Simulation summary

At the r2SCAN with spin–orbit coupling level, orthorhombic ScRhSi₂ (Pnma) (r²SCAN meta-GGA geometry, axes labelled c, a, b from longest to shortest) shows a mean Fermi velocity of 4.91 ×10⁵ m/s.

According to r²SCAN, TlCu2Te2 (I4/mmm) (r2SCAN structure) has a mean Fermi velocity of 5.87 ×10⁵ m/s.